Calculated properties

At the PBE0 level, BaGa2As2 [P2_1/c] shows a calculated bandgap of 2.36 eV.
At the GGA-PBE level, IrPt2 [Immm] (+3% biaxial strain in the (001) plane) shows a calculated bandgap of 0.00 eV.